compound	space group	system	method	result
SnPd4In	Cmmm	-	PBEsol	volume per atom 16.3 A^3/atom
C15H7Cl2N4O2	P2_1/c	-	r2SCAN+D3(BJ)	calculated direct band gap 0.350 eV
ZnHgSeTe	P3m1	-	r²SCAN	cell parameter a 4.339 angstrom; lattice parameter c 21.32 angstrom; density 6.774 g/cm3; average nearest-neighbor distance 2.588 angstrom
AsFeMn2	F-43m	-1% [111] uniaxial strain	SevenNet-0 (machine-learned potential)	elastic strain energy 0.493 meV/atom; stress along the uniaxial loading direction (positive for tension) -1.385 GPa